Simulation summary

[PBE0-D3(BJ)//ωB97X-D3(BJ)] gas-phase proton-transfer reaction TaBr2F3 + HF → TaBrF4 + HBr (remark: the same calculation in ωB97M-V missed its lab check on activation energies): activation enthalpy at 298 K (from separated reactants, singlet path) = -12.9 kJ/mol
[CCSD(T)//ωB97X-D3(BJ)] gas-phase proton-transfer reaction In(CH3)2I + HI → In(CH3)I2 + CH4 (remark: the same calculation in ωB97M-V missed its lab check on activation energies; its basis overbinds saddles with such heavy atoms, so the barrier is probably too low): activation enthalpy at 298 K (from separated reactants, singlet path) = 28.0 kJ/mol
[ωB97M-V//ωB97X-D3(BJ)] protonolysis reaction SnCl4 + HN(CH3)2 → Sn(N(CH3)2)Cl3 + HCl in the gas phase (remark: this method missed its lab check on activation energies; the saddle lies below the separated products): activation enthalpy at 298 K (from separated reactants, singlet path) = 35.2 kJ/mol
[PW6B95-D3(BJ)//ωB97X-D3(BJ)] gas-phase proton-transfer reaction TaFI4 + HF → TaF2I3 + HI (remark: the same calculation in ωB97M-V missed its lab check on activation energies): activation enthalpy at 298 K (from separated reactants, singlet path) = 3.8 kJ/mol
[ωB97M-V//ωB97X-D3(BJ)] the gas-phase oxidative addition Rh(CH2CHCH2)(CO)2 + CH4 → RhH(CH2CHCH2)(CH3)(CO)2 (remark: this method missed its lab check on activation energies): activation enthalpy at 298 K (from separated reactants, singlet path) = 156.0 kJ/mol
[CCSD(T)//ωB97X-D3(BJ)] gas-phase protolysis of SiH2(N(CH3)2)(OCH3) with CH3OH to SiH(N(CH3)2)(OCH3)2 + H2 (remark: the same calculation in ωB97M-V missed its lab check on activation energies): activation enthalpy at 298 K (from separated reactants, singlet path) = 105.9 kJ/mol
[ωB97M-V//ωB97X-D3(BJ)] the gas-phase abstraction Nb(N(CH3)2)5 + H → Nb(CH3NCH2)(N(CH3)2)4 + H2 (remark: this method missed its lab check on activation energies): activation enthalpy at 298 K (from separated reactants, doublet path) = 9.7 kJ/mol
[r²SCAN-D4//ωB97X-D3(BJ)] gas-phase oxidative addition Rh(acac)(cod) + CH4 → RhH(acac)(CH3)(cod), acac: acetylacetonate, cod: 1,5-cyclooctadiene (remark: the same calculation in ωB97M-V missed its lab check on activation energies): activation enthalpy at 298 K (from separated reactants, singlet path) = 140.9 kJ/mol
[r²SCAN-D4//ωB97X-D3(BJ)] gas-phase proton-transfer reaction GaH2F + H2 → GaH3 + HF (remark: the same calculation in ωB97M-V missed its lab check on activation energies; the saddle lies below the separated products): activation enthalpy at 298 K (from separated reactants, singlet path) = 87.7 kJ/mol
[ωB97M-V//ωB97X-D3(BJ)] gas-phase reaction MoCl5 + SiH3OH → Mo(OSiH3)Cl4 + HCl, second reactant: a molecular model of a lone silanol, in its smallest model; surface modeled: silica (remark: not checked against measurements): activation enthalpy at 298 K (from separated reactants, doublet path) = 5.7 kJ/mol
[PW6B95-D3(BJ)//ωB97X-D3(BJ)] protonolysis reaction ScBr3 + CH3C(O)OH → Sc(CH3C(O)O)Br2 + HBr in the gas phase (remark: the same calculation in ωB97M-V missed its lab check on activation energies; the saddle lies below the separated products): activation enthalpy at 298 K (from separated reactants, singlet path) = -70.9 kJ/mol
[ωB97M-V//ωB97X-D3(BJ)] gas-phase proton-transfer reaction GeH2I2 + HI → GeHI3 + H2 (remark: this method missed its lab check on activation energies): activation enthalpy at 298 K (from separated reactants, singlet path) = 168.9 kJ/mol
[PW6B95-D3(BJ)//ωB97X-D3(BJ)] gas-phase protolysis Ir(EtCp)(CO)2 + HI → IrI(CO)2 + EtCpH, EtCpH: 1-ethylcyclopentadiene (remark: the same calculation in ωB97M-V missed its lab check on activation energies): activation enthalpy at 298 K (from separated reactants, singlet path) = 87.7 kJ/mol
[ωB97M-V//ωB97X-D3(BJ)] abstraction reaction Zn(C2H5)2 + NH2 → Zn(C2H4)(C2H5) + NH3 in the gas phase (remark: this method missed its lab check on activation energies): activation enthalpy at 298 K (from separated reactants, doublet path) = -24.3 kJ/mol
[PBE0-D3(BJ)//ωB97X-D3(BJ)] gas-phase proton-transfer reaction BCl2NH2 + NH3 → BCl(NH2)2 + HCl (remark: the same calculation in ωB97M-V missed its lab check on activation energies): activation enthalpy at 298 K (from separated reactants, singlet path) = 24.9 kJ/mol
[PBE0-D3(BJ)//ωB97X-D3(BJ)] gas-phase protolysis SiH3N(CH3)2 + CH3C(O)OH → SiH2(N(CH3)2)(OC(CH3)(O)) + H2 (remark: the same calculation in ωB97M-V missed its lab check on activation energies): activation enthalpy at 298 K (from separated reactants, singlet path) = 60.7 kJ/mol
[PW6B95-D3(BJ)//ωB97X-D3(BJ)] gas-phase proton-transfer reaction Ni(CH2CHCH2)2 + CH3CH2OH → Ni(CH2CHCH2)(CH3CH2O) + CH3CHCH2 (remark: the same calculation in ωB97M-V missed its lab check on activation energies; the saddle lies below the separated products): activation enthalpy at 298 K (from separated reactants, singlet path) = 49.2 kJ/mol
[PW6B95-D3(BJ)//ωB97X-D3(BJ)] the gas-phase oxidative addition RhH(CO)3 + PH3 → RhH2(PH2)(CO)3 (remark: the same calculation in ωB97M-V missed its lab check on activation energies): activation enthalpy at 298 K (from separated reactants, singlet path) = 13.6 kJ/mol
[r²SCAN-D4//ωB97X-D3(BJ)] gas-phase oxidative addition of PH3 to RhCl3 to form RhH(PH2)Cl3 (remark: the same calculation in ωB97M-V missed its lab check on activation energies; the saddle lies below the product; a ground state's spin is unsure; spin-contaminated; a lower saddle may exist): activation enthalpy at 298 K (from separated reactants, singlet path) = -60.5 kJ/mol
[ωB97M-V//ωB97X-D3(BJ)] gas-phase Cu(dmap)2 + CH3 ⟶ Cu(CH3N(CH3)CHCH(CH3)O)(dmap) + CH4, dmap: 1-dimethylamino-2-propoxide (remark: this method missed its lab check on activation energies): activation enthalpy at 298 K (from separated reactants, singlet path) = 150.9 kJ/mol
[PBE0-D3(BJ)//ωB97X-D3(BJ)] the gas-phase protolysis Mo(CH2CHCH2)4 + CH3OH → Mo(CH2CHCH2)3(CH3O) + CH3CHCH2 (remark: the same calculation in ωB97M-V missed its lab check on activation energies): activation enthalpy at 298 K (from separated reactants, singlet path) = 61.2 kJ/mol
[PW6B95-D3(BJ)//ωB97X-D3(BJ)] gas-phase oxidative addition of GeH4 to PtCl2(CO)2 to form PtH(GeH3)Cl2(CO)2 (remark: the same calculation in ωB97M-V missed its lab check on activation energies): activation enthalpy at 298 K (from separated reactants, singlet path) = 87.6 kJ/mol
[PBE0-D3(BJ)//ωB97X-D3(BJ)] the gas-phase ligand exchange Ti(CH3CH(CH3)O)4 + SiH2Cl2 → Ti(CH3CH(CH3)O)3Cl + SiH2ClOCH(CH3)2 (remark: not checked against measurements): activation enthalpy at 298 K (from separated reactants, singlet path) = -0.2 kJ/mol
[PW6B95-D3(BJ)//ωB97X-D3(BJ)] gas-phase proton-transfer reaction Sn(CH3)4 + CH3CH2OH → Sn(CH3CH2O)(CH3)3 + CH4 (remark: the same calculation in ωB97M-V missed its lab check on activation energies): activation enthalpy at 298 K (from separated reactants, singlet path) = 131.4 kJ/mol
[r²SCAN-D4//ωB97X-D3(BJ)] protolysis of CpIn by PH3 in the gas phase, giving In(PH2) and cyclopentadiene (remark: the same calculation in ωB97M-V missed its lab check on activation energies; the saddle lies below the separated products): activation enthalpy at 298 K (from separated reactants, singlet path) = 106.8 kJ/mol
[r²SCAN-D4//ωB97X-D3(BJ)] gas-phase proton-transfer reaction Si(CH3)4 + CH3SH → Si(CH3)3(SCH3) + CH4 (remark: the same calculation in ωB97M-V missed its lab check on activation energies): activation enthalpy at 298 K (from separated reactants, singlet path) = 202.9 kJ/mol
[r²SCAN-D4//ωB97X-D3(BJ)] gas-phase proton-transfer reaction Mo(OH)3Cl2 + H2O → Mo(OH)4Cl + HCl (remark: the same calculation in ωB97M-V missed its lab check on activation energies; the saddle lies below the separated products): activation enthalpy at 298 K (from separated reactants, doublet path) = 2.2 kJ/mol
[PBE0-D3(BJ)//ωB97X-D3(BJ)] gas-phase proton-transfer reaction Ta(CH3O)2(NH2)3 + NH3 → Ta(CH3O)(NH2)4 + CH3OH (remark: the same calculation in ωB97M-V missed its lab check on activation energies; the saddle lies below the separated products): activation enthalpy at 298 K (from separated reactants, singlet path) = 38.8 kJ/mol
[CCSD(T)//ωB97X-D3(BJ)] ligand redistribution SiCl(CH3)3(g) + GeH4(g) → SiHCl(CH3)2(g) + GeH3CH3(g) (remark: not checked against measurements; its basis overbinds saddles with such heavy atoms, so the barrier is probably too low): activation enthalpy at 298 K (from separated reactants, singlet path) = 319.9 kJ/mol
[CCSD(T)//ωB97X-D3(BJ)] gas-phase proton-transfer reaction SiCl2F2 + HF → SiClF3 + HCl (remark: the same calculation in ωB97M-V missed its lab check on activation energies): activation enthalpy at 298 K (from separated reactants, singlet path) = 116.0 kJ/mol
[r²SCAN-D4//ωB97X-D3(BJ)] gas-phase proton-transfer reaction WH3Cl3 + H2 → WH4Cl2 + HCl (remark: the same calculation in ωB97M-V missed its lab check on activation energies; a lower saddle may exist): activation enthalpy at 298 K (from separated reactants, singlet path) = 117.2 kJ/mol
[r²SCAN-D4//ωB97X-D3(BJ)] gas-phase protolysis MoO2(acac)2 + N2H4 → MoO2(NH2NH)(acac) + Hacac, Hacac: acetylacetone (enol), acac: acetylacetonate (remark: the same calculation in ωB97M-V missed its lab check on activation energies; the saddle lies below the separated products): activation enthalpy at 298 K (from separated reactants, singlet path) = 4.5 kJ/mol